crystal	case	theory	remark	result
bare Si(100) in the p(2×2) buckled-dimer reconstruction	surface Si atom (bonded to 3 Si, and to I of the adsorbate; 0.5 Å below the adsorbate-free surface's top heavy atom) beside intact adsorbed SiI4, coverage 0.85 × 10¹⁴ cm⁻²	r2SCAN ΔSCF on r2SCAN+rVV10 geometries	its lab check passed, but had no case like this; at best metastable, as a reacted form is lower	Si 2p3/2 core-level binding energy (CLBE, from the surface's pre-adsorption vacuum level, aligned to one measured peak) 104.84 eV; ΔBE(Si 2p3/2) vs. the substrate peak 0.59 eV; initial-state contribution to the substrate-referenced silicon 2p3/2 binding-energy shift 0.70 eV; relaxation contribution to the Si 2p3/2 chemical shift with respect to the substrate peak -0.11 eV
α-cristobalite SiO2(101) with 2.4 OSiMe3 and 2.4 OH per nm²	surface Si atom (bonded to O and 2 C, and to F of the adsorbate; 1.5 Å below the adsorbate-free surface's top heavy atom) beside reacted F2 (split into F (on Si) and CH3F (with CH3 from the slab, with no bond to the surface)), coverage 0.61 per nm²	PBEsol ΔSCF on r2SCAN+rVV10 geometries	its lab check passed, but had no case like this; one of several forms of this termination; other products may be lower	Si 2p3/2 core-level binding energy (CLBE, from the surface's pre-adsorption vacuum level, aligned to one measured peak) 106.80 eV; ΔBE(Si 2p3/2) vs. the substrate peak -0.78 eV